Computed values

[GGA-PBEsol] Mg3Sc4Rh in P4/mmm, (110) surface, 11.5 Å film: surface energy σ = 1.18 J m-2
[WC] Mg8Ga in I4/mmm, (001) surface, 8.8 Å film (remark: doubtful): electronic density of states near the Fermi level (within about 0.2 eV) = 0.473 states/eV per atom
[r²SCAN] CuSbSe (100) surface in Pmn21, 3.8-Å-thick slab: average nearest-neighbor distance = 2.427 angstrom, z_max − z_min of the slab's atomic positions = 2.671 angstrom, smallest interatomic separation = 2.365 angstrom
[r²SCAN] CrPt5, (010) film, about 12 Å thick: electronic density of states near the Fermi level (within about 0.2 eV) = 1.173 states/eV per atom, spin polarization ratio near the Fermi energy = 40.28 %, largest atomic spin magnetic moment = 3.037 μB
[r²SCAN] MnRuBi2P2 in Pm: magnetic moment per atom = 0.58 μ_B/atom
[GGA-PBEsol] SnPdTe4 in P21/c: enthalpy of formation = -0.18 eV/atom
[vdW-DF3-opt1] GaInNi6N in F-43m: electronic density of states near the Fermi level (within about 0.4 eV) = 0.634 states/eV per atom, formation energy referenced to the Fm-3m phases of Ni6In2N and Ni6Ga2N = 14.86 meV atom⁻¹
[rVV10] Rh2TiSi (100) surface in I4/mmm, 7.8-Å-thick slab: E_vac − EF = 4.49 eV
[HSE03] In2ScS4 in Imma, neutral In vacancy (VIn) (4-fold site), supercell size: 28 atoms: electronic density of states near the Fermi level (within about 0.4 eV) = 0.167 states/eV per atom
[GGA-PBEsol] BaCuZn2 in R-3m, (11-20) surface, 4.3 Å film: E_vac − EF = 3.01 eV
[HSE06] Lu2Te3 in Fddd, (001) surface, 18.9 Å film: calculated minimum direct band gap = 1.561 eV
[DD-r²SCANH] MoFr2OCl5 in I4mm, neutral Mo interstitial (Mo_i), supercell size: 36 atoms: net spin magnetization integrated over the cell = 8 μB, largest atomic spin magnetic moment = 2.233 μB
[r²SCAN] Nb5S4 in I4/m, (101) surface, 9.3 Å film: surface energy σ = 1.51 J m-2
[optB88-vdW] AgIrZrSc in F-43m: electronic density of states near the Fermi level (within about 0.4 eV) = 0.782 states/eV per atom
[GGA-PBEsol] CdCu2GeSeTe3 in Cm: enthalpy of formation = -0.18 eV/atom
[vdW-DF-cx] CoHfSi in Pnma, Au incorporated on the Co sublattice (AuCo), substituted fraction x = 1/8 (remark: doubtful: it includes the strain energy of another functional's geometry): energy of substitution = 1.03 eV
[TASK] V2O3 in C2/m, (100) surface, 9.9 Å film: E_vac − EF = 4.62 eV; vs observed: V2O3 (R-3c): work function = 4.9 eV (average for clean surface)
[vdW-DF2] GaInZn2Ag2S6 in P1: enthalpy of formation = -0.70 eV/atom
[GGA-PBEsol] AlInSrTe4 in P4/nbm: elastic-constant Debye temperature TD = 172.6 K
[HSE06] PtSrF6 in R-3m: lattice constant a = 7.298 angstrom, unit-cell edge length c = 7.085 angstrom, mass density = 6.046 g cm⁻³, average nearest-neighbor distance = 2.034 angstrom, mean interatomic distance between strontium and its 12 nearest neighbouring atoms = 2.737 angstrom
[r²SCAN+SOC] delafossite PdCoO2 in R-3m, Rh substituting for Pd, 1 in 7: electronic density of states near the Fermi level (within about 0.4 eV) = 0.197 states/eV per atom
[HSE06] Ga2InAs3 in P1: calculated widest DOS gap near the Fermi level EF = 0.916 eV, calculated E_LUMO − E_HOMO = 0.916 eV
[TM] InZnY2 (110) surface in Fm-3m, 5.1-Å-thick slab (remark: doubtful: it includes the strain energy of another functional's geometry): surface energy σ = 1.27 J m-2
[mTASK] Ta2AlC MAX phase in P63/mmc: electronic density of states near the Fermi level (within about 0.4 eV) = 0.270 states/eV per atom
[r²SCAN] Hf6SiBi2 in P31m, neutral Bi vacancy, 27-atom cell, from the pure elements: defect formation energy = 3.16 eV
[HSE12+SOC] Ag4Au, (001) film, film thickness ~10 Å, {100}-oriented with respect to the parent cubic axes: calculated bandgap = 0.00 eV
[rigid-ion Morse (force field)] CaSr4O5 in I4/m: bulk modulus B0 = 82 GPa
[HISS] SnGe3S2Se2 in R3m, neutral Sn antisite on the Ge site (SnGe) (site 3 of 3), supercell size: 32 atoms: calculated E_LUMO − E_HOMO = 0.140 eV
[r²SCAN] AgW3 (010) surface in Immm, 4.4-Å-thick slab: E_vac − EF = 4.42 eV
[r²SCAN+D3(BJ)] GaAgSc in P-62m: electronic density of states near the Fermi level (within about 0.2 eV) = 0.390 states/eV per atom
[r²SCAN] Sc8AgGa2 in C2/m, neutral Sc vacancy (10-fold site), 33-atom cell, from the pure elements: defect formation energy = 0.81 eV
[PET-OMat-S (machine-learned potential)] PtCo7 in Fm-3m: V/N = 11.6 Å³/atom